Calculated properties

## Ba2BiInS5 in Cmc21, Ba vacancy, site 4a at 0 0.13 0.37, in the growth that favours it most
r²SCAN+rVV10 with HSE06 band edges results
remark: further charges may be stable
defect formation energy at the valence band maximum (q = +4): 1.17 eV
defect formation energy at the valence band maximum (q = +2): 0.64 eV
defect formation energy at the valence band maximum (q = +1): 2.23 eV
defect formation energy at the valence band maximum (q = 0): 2.04 eV
defect formation energy at the valence band maximum (q = -2): 3.34 eV